Calculated properties

IrCsS2 [R-3m, #166] | DD-RSH-CAM | theoretical bandgap: 2.52 eV
SbSeCl [C2/m, #12] | HSE06+D3 | minimum first-shell coordination distance d_min of Se: 2.600 angstrom | longest Se bond length in the first coordination shell: 2.765 angstrom
CoRh3O8 [R-3m] | r²SCAN | theoretical bandgap: 0.00 eV
W3S8O [Cmmm], at 2 GPa | GGA-PBEsol | lowest zone-centre optic mode frequency (negative when imaginary): -443.7 cm-1